Simulation summary

r2SCAN+D3(BJ) run on Sb4O2S2TeSe [Cm] finished: highest zone-center phonon frequency of the computed cell = 593.4 cm⁻¹, Sb2OSSe–Sb2OSTe mixing energy (C2/m endmembers as reference) = 2.728 meV atom⁻¹
PET-MAD-S 1.6 (machine-learned potential) run on CsCaLaCl6 [P312] finished: average volume per atom = 38.1 Å3/atom
PBEsol run on In6N2AsPSb2 [Cm] finished: average volume per atom = 24.9 Å3/atom
HSE06 run on CdSe [R3m], -1% [1-100] uniaxial strain finished: cell parameter a = 4.320 Å, lattice constant c = 53.29 Å, D_calc = 5.496 g/cm³, nearest-neighbor distance averaged over all atoms = 2.654 Å, minimum first-shell coordination distance d_min of Se = 2.653 Å, longest center-to-vertex distance in the Se coordination polyhedron = 2.663 Å; vs measured: unstrained CdSe (P63mc): density = 5.653 g/cm³
PBEsol run on NaGaTe2 [P-4m2] finished: computed min. direct gap = 0.394 eV
r2SCAN+D4 run on Mg2CdZnS4 [P-4m2] finished: average volume per atom = 22.3 Å3/atom
WC run on CuF3 [P6322] finished: average volume per atom = 10.7 Å3/atom
M08-SO run on Li5NCl2 [Immm] finished: computed band gap = 5.04 eV